1. 1L-MgAl<sub>2</sub>Se<sub>4</sub>/1L-PbI<sub>2</sub>: HSE06 with r2SCAN's spin-orbit shift computed bandgap of PbI<sub>2</sub> 2.54 eV, computed bandgap of MgAl<sub>2</sub>Se<sub>4</sub> 2.10 eV
2. 1L-MoTeSe/1L-W<sub>0.75</sub>Mo<sub>0.25</sub>S<sub>2</sub>: HSE06 with r2SCAN's spin-orbit shift computed bandgap of W0.75Mo0.25S2 2.05 eV, computed bandgap of MoTeSe 1.59 eV
3. CaI2 on MoTeSe: HSE06 with r2SCAN's spin-orbit shift computed bandgap of MoTeSe 1.59 eV, computed bandgap of CaI<sub>2</sub> 4.65 eV
4. 1L-LaOCl/1L-WSi<sub>2</sub>N<sub>4</sub>: HSE06 with r2SCAN's spin-orbit shift computed bandgap of WSi<sub>2</sub>N<sub>4</sub> 2.73 eV, computed bandgap of LaOCl 5.90 eV